Formula & System & Functional & Remark & Indium-115 quadrupolar coupling C_Q [MHz] \\
\hline
low-density amorphous InGaZnO$_{4}$ (5.24 g/cm³) & In atom (bonded to 6 O at 2.15 to 2.53 Å), no defects, quench #8 & HSE06 on r2SCAN geometries & such values missed their lab check, which had only other elements; a learned potential made the glass & 233 \\